Calculated properties

When an H atom (neighbours Zn at 1.69 Å (which has 2 O), Zn at 1.82 Å (3 O); nearest O at 2.54 and 2.58 Å) at an O vacancy with one H 2.2 Å away (charge -1; as H on metal; the missing O was bonded to 1 In, 1 Ga and 2 Zn; the metals nearest to the vacant site are Zn at 1.4 Å, Ga at 1.5 Å, Zn at 2.0 Å, In at 2.4 Å and Zn at 3.4 Å) in amorphous In-Ga-Zn oxide (In:Ga:Zn = 4:2:3) is calculated with r2SCAN meta-GGA (remark: such values missed their lab check, which had only other elements; a learned potential made the glass; it may ionize in a larger cell; metals trap two of the electrons, and in HSE06 such forms are almost never as stable as charge +1; the sign means little, as η is near 1), the C_Q (e²qQ/h) of ²H is 0.030 MHz and the EFG asymmetry parameter η is 0.92.